{"formula": "AlMoC₂", "sg": "R3̄m, rhombohedral", "case": "under 9 GPa pressure", "xc": "PET-MAD-S 1.6 (machine-learned potential)", "mean atomic volume [Å³ per atom]": 9.5}
{"formula": "CuAlNCl", "sg": "R3m, rhombohedral", "xc": "DFT (PBE)", "formation enthalpy [eV/atom]": -0.02}